hexagonal InTlHf4C2 (space group P-6m2) was studied in r2SCAN meta-GGA, where its spectral reflectance R(λ) at 450 nm equals 48 %, its spectral reflectance R(λ) at 550 nm equals 51 %, its spectral reflectance R(λ) at 633 nm equals 52 % and its spectral reflectance R(λ) at 650 nm equals 52 %.
Within r2SCAN meta-GGA, orthorhombic V2CaB6 (space group Immm) is found to have a rigidity modulus of 174 GPa, an E of 408 GPa, a transverse contraction ratio of 0.17, a ρ of 3.95 g cm⁻³, a bulk modulus (K) of 207 GPa and a Ranganathan–Ostoja-Starzewski anisotropy index of 0.25.
Within r²SCAN+U, Na2MnGeCl6 (space group R3) is found to have an E_hull of 44 meV atom⁻¹ and a ρ of 2.66 g cm⁻³.
Within r2SCAN meta-GGA, PdAu3Zn (space group P-1) (remark: metallic, and in good metals electrons carry most of the heat) is found to have a Pugh's ratio B/G of 7.50, a speed of longitudinal sound waves of 3.38 km/s, a transverse elastic wave velocity vt of 1.14 km/s, a Debye velocity of 1.29 km/s, a Debye temperature of 152 K and a minimum lattice thermal conductivity of 0.49 W/(m·K).